Simulation summary

At the r²SCAN level, Heusler ScPt₂Sn shows a net magnetic moment μ of 0.00 μB per atom.